{"formula": "InAl2NSb2", "sg": "Cm", "xc": "r²SCAN", "V/N [A^3/atom]": 23.3}
{"formula": "MgZrIrCo", "sg": "F-43m", "case": "(110) in-plane biaxial strain of -1.5%", "xc": "GGA-PBEsol", "V/N [A^3/atom]": 14.9}
{"formula": "SrIrO3", "sg": "Imma", "xc": "r2SCAN+D3(BJ)-ATM", "V/N [A^3/atom]": 12.2}
{"formula": "LaPbSbO6", "sg": "P312", "xc": "MACE-MPA-0+D3(BJ) (machine-learned potential)", "V/N [A^3/atom]": 15.0}
{"formula": "θ-MnN", "sg": "I4/mmm", "xc": "GGA-PBEsol", "V/N [A^3/atom]": 8.5}
{"formula": "La6SnSiC2", "sg": "Fm-3m", "xc": "GGA-PBEsol", "V/N [A^3/atom]": 26.6}
{"formula": "L12 Mn3Ge", "sg": "Pm-3m", "case": "-1% biaxial strain in the (001) plane", "xc": "optB86b-vdW", "V/N [A^3/atom]": 11.9}
{"formula": "CaLa2Zn3", "sg": "P4/mmm", "xc": "AM05", "V/N [A^3/atom]": 24.8}
{"formula": "2H-Si0.5Ge0.5", "case": "1 GPa", "xc": "r2SCANh", "V/N [A^3/atom]": 20.9}
{"formula": "InGaS3", "sg": "Cmc21", "xc": "r2SCAN+D3(BJ)-ATM", "V/N [A^3/atom]": 22.4}
{"formula": "AsSCl", "sg": "P3m1", "xc": "r2SCAN+D3(BJ)", "V/N [A^3/atom]": 22.3}
{"formula": "Hf2SiGe", "sg": "Amm2", "xc": "PET-OMAD-S (machine-learned potential)", "V/N [A^3/atom]": 17.3}
{"formula": "Cd3In3P3Se2S", "sg": "Cm", "xc": "r²SCAN", "V/N [A^3/atom]": 26.6}
{"formula": "YScAg2S4", "sg": "Cmm2", "xc": "HSE12s", "V/N [A^3/atom]": 20.6}
{"formula": "In2NAs", "sg": "R3m", "xc": "PET-OMat-S (machine-learned potential)", "V/N [A^3/atom]": 22.3}
{"formula": "SnHg2ZnS4", "sg": "I-42m", "xc": "r2SCAN+rVV10+SOC", "V/N [A^3/atom]": 25.2}